Calculated properties

ZnCuAl4O8 [F-43m] (at 8 GPa) was studied in mBEEF, where its electronic DOS in a window of about ±0.4 eV centered on the Fermi energy equals 0.221 states/eV per atom, its electron spin polarization in an energy window around EF equals -97.65 % and its largest on-site spin moment equals 0.656 μB.
Within rev-vdW-DF2, W2TiMoTe8 [Pmm2] is found to have an electronic DOS in a window of about ±0.4 eV centered on the Fermi energy of 0.481 states/eV per atom.
Within r2SCAN, TaSi6CGe6 [R3m] is found to have an electronic DOS in a window of about ±0.4 eV centered on the Fermi energy of 0.214 states/eV per atom.
Within r2SCAN, ordered Al0.5Ga0.5B2 [C2/m] is found to have an electronic DOS in a window of about ±0.4 eV centered on the Fermi energy of 0.130 states/eV per atom and an E − E(Immm ordering) of 3.297 meV atom⁻¹.
CoZn13 [C2/m] was studied in HSE06, where its electronic DOS in a window of about ±0.4 eV centered on the Fermi energy equals 0.176 states/eV per atom.
HfGeSe4 [I41/a] was studied in r2SCAN, where its electronic DOS in a window of about ±0.4 eV centered on the Fermi energy equals 0.230 states/eV per atom.
Within r2SCAN, Y4RuNi3 [I4/mmm] is found to have an electronic DOS in a window of about ±0.4 eV centered on the Fermi energy of 0.593 states/eV per atom.
Within r2SCAN, Hf7AlC2N2 [Pmm2] is found to have an electronic DOS in a window of about ±0.4 eV centered on the Fermi energy of 0.445 states/eV per atom.